Simulation summary

We ran DFT-r2SCAN on Li₂C₂O₄ [P2₁/c] and found that its B_0 is 29 GPa.
We ran DFT-HSE06 on Zn₇Cd₁₆Mg₈CuSe₃₂ [C2] and found that its calculated bandgap is 0.8 eV.
We ran DFT-r2SCAN on CuSbSe [Pmn21] and found that its formation energy per atom is -0.1 eV/atom.
When Al₁₁O₁₅N [P1] is calculated with DFT-r2SCAN, the B_0 is 220 GPa.
We ran DFT (LDA) on Mo and found that its modulus of rigidity is 129 GPa and its Young's modulus of elasticity is 338 GPa. In experiments on Mo (Im-3m), the shear modulus is 120 GPa (polycrystal, arc-cast) and the Young's modulus is 331 GPa (wire filament).
When Na₂Te₄O₉ [P1̄] is calculated with DFT-r2SCAN, the total magnetic moment per atom is 0.0 μB/atom.
When cubic Sn₂Bi₂O₇ is calculated with DFT-r2SCAN, the volume per atom is 14 Å^3/atom.
We ran DFT-r2SCAN on Ir₄Mg₃U [P4/mmm] and found that its B_0 is 162 GPa.
When the (110) Ir₂Zr₃Ho surface [Fd3̄m] is calculated with DFT-r2SCAN, the WF is 3.6 eV.
When interstitial C in AlTaO4 [C2/m] is calculated with DFT-r2SCAN, the change in total magnetization of the cell upon insertion of one C atom is 0.00 Bohr magnetons.
We ran DFT-r2SCAN on As in an interstitial position (Asᵢ) in MoVC [P3m1] (remark: with the framework broken) and found that its binding energy (BE) of one additional As atom is -3.96 eV.
We ran DFT-HSE06 on MgSn2O5 [Cmcm] and found that its calculated minimum vertical gap between the valence and conduction bands is 3.76 eV and its calculated band gap including spin-orbit coupling is 3.60 eV.
We ran DFT-r2SCAN on Mo₂La₅O₁₂ [C2/m] and found that its ρ is 6.16 g/cm3, its energy above the convex hull of competing phases is -13 meV per atom and its cohesive energy E_c is 6.68 eV/atom.
We ran DFT-r2SCAN on a neutral vacancy on the Pt sublattice (V_Pt) in Bi₂Pt₃S₂ [I2₁3] (Pt-rich) and found that its defect formation enthalpy ΔH_f is 0.7 eV.
When the (0001) W₄Nb surface [R3̄m] is calculated with DFT-r2SCAN, the specific surface energy is 3.6 J m-2.
When Ti3Zn3O [Fd-3m] is calculated with DFT-r2SCAN, the modulus of rigidity is 96 GPa and the Young's modulus of elasticity is 237 GPa.